First-principles data

HSE06 on r²SCAN geometries run on InGaZnO4 (amorphous, low density, 5.53 g/cm³), Ga atom (bonded to 4 O; 2.54 Å from the defect) at interstitial H (charge -1; as H on metal; nearest metals Ga at 1.5 Å, Ga at 2.5 Å, Ga at 2.6 Å, Zn at 3.2 Å and Ga at 3.4 Å) (remark: such values missed their lab check; a learned potential made the glass; usually not the lowest form at this charge; includes a lasting rearrangement of the glass; the sign means little, as η is near 1) finished: ⁷¹Ga quadrupolar coupling constant C_Q = -20.4 MHz
PBEsol + defect scattering theory run on AlRu (space group Pm-3m, No. 221), Ta_Al center (remark: not checked against measurements) finished: residual resistivity per atomic percent in the dilute limit = 3.85 μΩ cm per at.%
r²SCAN+rVV10 run on LaScO3 in its perovskite form, pseudomorphic (001) layer, equibiaxial strain -2%, crystal symmetry P21/m (remark: not checked against measurements) finished: ⟨La–X⟩ bond length = 2.506 Å, shortest bond distance involving lanthanum = 2.358 Å, La effective coordination number = 6.7, maximum displacement d_max of La from its ideal site = 0.26 Å, ⟨Sc–X⟩ bond length = 2.080 Å, shortest bond distance involving scandium = 2.054 Å
r²SCAN+rVV10//rev-vdW-DF2 run on Co(0001) surface step *Co(acac)2 + *O → *Co(CH3C(O)CHC(CH2)O)(acac) + *OH, acac: acetylacetonate (remark: the same calculation in rev-vdW-DF2 missed its lab check; its magnetic state may differ from rev-vdW-DF2's; the barrier may be too low, as DFT didn't follow the whole path) finished: activation barrier with respect to the separately adsorbed reactants = 0.60 eV
r²SCAN+rVV10 run on amorphous Al2O3 film surface with an areal OH density of 7.2/nm², inhibitor layer of (dimethylamino)dimethyl(3,3,3-trifluoropropyl)silane (bound by SiMe2(C2H4CF3)(NMe2) + H* → SiC5H10F3* + C2H7N), 1.11 nm² surface unit cell, packing density 0.9 molecules/nm² (remark: one patch of a glass that a learned potential made; the slab has a lower form) finished: E_HOMO − E_vac of the slab = -6.52 eV, conduction band minimum of the slab relative to vacuum = -1.88 eV
RPBE run on O2 adsorbed on bare W(110), coverage 0.88 per nm², reacted: split into 2 × O (on W), 1 O-O bond opened (remark: the same calculation in r2SCAN+rVV10 missed its lab check; other products may be lower) finished: energy of reactive adsorption from the gas phase, negative for exothermic adsorption = -7.68 eV
r²SCAN run on amorphous oxide of In and Zn in the atomic ratio 1:1, O atom (bonded to 2 In and 1 Zn; 3.42 Å from the defect) at an O vacancy (charge 0; the missing O was bonded to 3 In and 1 Zn; nearest metals In at 2.0 Å, In at 2.4 Å, Zn at 2.6 Å, In at 2.8 Å and Zn at 3.4 Å) (remark: such values missed their lab check; a learned potential made the glass) finished: ¹⁷O quadrupole coupling constant (C_Q) = 5.25 MHz, EFG asymmetry parameter η = 0.42
LAK on r²SCAN geometries run on amorphous In-Ga-Zn oxide (In:Ga:Zn = 1:3:6), O atom (neighbours Ga at 1.83 Å (which has 4 O), Zn at 1.96 Å (5 O), In at 2.07 Å (6 O); 2.33 Å from the defect) at an O vacancy (charge +1; the missing O was bonded to 2 Ga and 1 Zn; nearest metals Ga at 1.5 Å, Ga at 1.6 Å, Zn at 3.0 Å, Zn at 3.1 Å and Zn at 3.5 Å) (remark: not checked against measurements; a learned potential made the glass; this form is never the stable one in HSE06) finished: isotropic hyperfine interaction constant of the ¹⁷O nucleus = -50.1 MHz, principal value of A(¹⁷O) with the smallest magnitude = -39.5 MHz, intermediate-magnitude principal value of the ¹⁷O hyperfine tensor = -40.0 MHz, largest-magnitude ¹⁷O A-tensor principal component = -70.7 MHz
r²SCAN on HSE06 geometries run on AlN, H_i–Vac_Al, charge -1, spin 1/2, about Cs symmetry, nucleus: N with 4 Al at 1.89 to 1.90 Å, 2.88 Å from the atom with the most spin (remark: in a test radical the isotropic part was over 25% off the all-electron value) finished: ¹⁴N Fermi contact hyperfine constant = 4.55 MHz, ¹⁴N anisotropic hyperfine constant b (A∥ = a + 2b) = 2.29 MHz
r²SCAN-D4//ωB97X-D3(BJ) run on gaseous RuOI2⁻, doublet, anion of: diiodooxoruthenium finished: electronic energy difference E(quartet) − E(doublet) = 0.09 eV
ωB97M-V/C-PCM//B3LYP-D4 run on oxidative attack of H2O2 on the Si–Si bond of SiH2F–SiH3 (a cluster representing silicon) in water, explicit solvation by 3 extra waters, 1 molar etchant, oxidation in more than one elementary step (remark: this method missed its lab check; the change with temperature is unreliable) finished: log10 of the Eyring rate constant per bond (s⁻¹) at 80 °C and 1 M etchant = -3.2
CCSD(T)//PBE0-D3(BJ) run on gas-phase reaction InMe(NMe2)2 → InMe(NMe2) + NMe2 (remark: not checked against measurements) finished: BDE_298 = 248.2 kJ/mol
HSE06 on r²SCAN geometries run on GaN (space group P6_3mc, No. 186), Sb substituting for N at a prismatic stacking fault (PSF) on (11-20), displacement vector 1/2[1-101], charge state 0 (remark: not checked against measurements) finished: ΔE_seg (site adjacent to the fault plane, nearest position, negative = segregation favored) = -0.965 eV
ωB97M-V//r²SCAN+rVV10 run on OH on α-cristobalite SiO2 (101) with 4.9 F per square nanometre, intact molecule, surface coverage 0.61 nm^-2 (remark: not checked against measurements) finished: energy of adsorption, negative when adsorption is favorable = -0.23 eV
ωB97X-D3(BJ) run on transition state of the gas-phase ligand exchange Pt(CH3)3Cp + SiH2Cl2 → Pt(CH3)2CpCl + SiH2ClCH3, on the singlet surface finished: magnitude of the imaginary wavenumber = 110 1/cm, q_Hirshfeld (first reactant fragment) = 0.58 e
HSE run on interstitial H in amorphous In-Zn oxide (In:Zn = 1:2) (remark: a learned potential made the glass; not checked against measurements; leaves out levels buried in the valence band; some of its traps are shallow in r2SCAN, and may ionise in a larger cell) finished: standard deviation over sites of the filled Kohn-Sham defect level (charge -1, as a hydroxyl beside two trapped electrons) = 0.43 eV